LAK on r²SCAN geometries gives an In atom (neighbours O at 2.04, 2.17, 2.20 and 2.42 Å; H at 1.79 Å; nearest metal Zn at 3.03 Å; 1.79 Å from the defect) at interstitial H (charge -1; as H on metal; nearest metals In at 1.8 Å, In at 2.8 Å, Ga at 3.0 Å, Zn at 3.2 Å and In at 3.3 Å) in amorphous InGaZnO4 of low density (5.24 g/cm³) (remark: such values missed their lab check, which had only other elements; a learned potential made the glass; usually not the lowest form at this charge; includes a lasting rearrangement of the glass) a C_Q (e²qQ/h) of ¹¹⁵In of -439 MHz and an EFG asymmetry parameter η of 0.25.